{"formula": "LaBi2O4Cl", "sg": "P4/mmm, #123", "xc": "r2SCAN shifted to the HSE06 gap", "refractive index at long wavelengths": 2.23, "electronic permittivity": 4.97, "refractive index at 589 nm": 2.32, "birefringence at long wavelengths": 0.121, "birefringence at 589 nm": 0.127, "onset of direct absorption at 1 per μm [eV]": 2.88}
{"formula": "Sc3Np(BO3)4", "sg": "C2, #5", "xc": "r2SCAN shifted to the HSE06 gap", "refractive index at long wavelengths": 1.80, "electronic permittivity": 3.25, "refractive index at 589 nm": 1.83, "birefringence at long wavelengths": 0.068, "birefringence at 589 nm": 0.072, "Abbe number": 49}
{"formula": "Rb4Y3ScS8", "sg": "R-3m, #166", "xc": "r2SCAN+rVV10 shifted to the HSE06 gap", "refractive index at long wavelengths": 2.17, "electronic permittivity": 4.70, "refractive index at 589 nm": 2.27, "birefringence at long wavelengths": 0.088, "birefringence at 589 nm": 0.114, "Abbe number": 14}
{"formula": "antifluorite Li6CoO4", "xc": "r2SCAN+U shifted to the HSE06 gap", "refractive index at long wavelengths": 1.71, "electronic permittivity": 2.93, "refractive index at 589 nm": 1.74, "birefringence at long wavelengths": 0.023, "birefringence at 589 nm": 0.025, "Abbe number": 36}
{"formula": "K2NaBrF2", "sg": "P4/mmm, #123", "xc": "r2SCAN shifted to the HSE06 gap", "refractive index at long wavelengths": 1.53, "electronic permittivity": 2.33, "refractive index at 589 nm": 1.54, "birefringence at long wavelengths": 0.004, "birefringence at 589 nm": 0.003, "Abbe number": 47}
{"formula": "Ca5VN5", "sg": "Pbcm", "xc": "r2SCAN shifted to the HSE06 gap", "refractive index at long wavelengths": 2.39, "electronic permittivity": 5.71, "refractive index at 589 nm": 2.57, "birefringence at long wavelengths": 0.040, "birefringence at 589 nm": 0.042, "Abbe number": 9.3}
{"formula": "YCuS2", "sg": "P-421m, #113", "xc": "r2SCAN shifted to the HSE06 gap", "refractive index at long wavelengths": 2.58, "electronic permittivity": 6.68, "refractive index at 589 nm": 2.81, "birefringence at long wavelengths": 0.147, "birefringence at 589 nm": 0.184, "onset of direct absorption at 1 per μm [eV]": 2.57}
{"formula": "C12H12Cl2GaN", "sg": "P21", "xc": "r2SCAN+rVV10 shifted to the HSE06 gap", "refractive index at long wavelengths": 1.80, "electronic permittivity": 3.23, "refractive index at 589 nm": 1.85, "birefringence at long wavelengths": 0.097, "birefringence at 589 nm": 0.112, "Abbe number": 18}
{"formula": "KYP2O7", "sg": "Cmcm, #63", "xc": "r2SCAN shifted to the HSE06 gap", "refractive index at long wavelengths": 1.59, "electronic permittivity": 2.52, "refractive index at 589 nm": 1.60, "birefringence at long wavelengths": 0.026, "birefringence at 589 nm": 0.027, "Abbe number": 72}
{"formula": "Fr2KHoCl6", "sg": "Fm-3m, #225", "xc": "r2SCAN+rVV10 shifted to the HSE06 gap", "remark": "4f levels left out", "refractive index at long wavelengths": 1.66, "electronic permittivity": 2.77, "refractive index at 589 nm": 1.69, "Abbe number": 45, "onset of direct absorption at 1 per μm [eV]": 6.60, "calculated onset above band gap [eV]": 0.19}
{"formula": "CsTlZnCl4", "sg": "P21/m, #11", "xc": "r2SCAN shifted to the HSE06 gap + SOC", "refractive index at long wavelengths": 1.82, "electronic permittivity": 3.32, "refractive index at 589 nm": 1.86, "birefringence at long wavelengths": 0.039, "birefringence at 589 nm": 0.045, "Abbe number": 29}
{"formula": "BaCu2HfSe4", "sg": "I222, #23", "xc": "r2SCAN+rVV10 shifted to the HSE06 gap", "refractive index at long wavelengths": 2.58, "electronic permittivity": 6.65, "refractive index at 589 nm": 2.89, "birefringence at long wavelengths": 0.033, "birefringence at 589 nm": 0.141, "onset of direct absorption at 1 per μm [eV]": 2.25}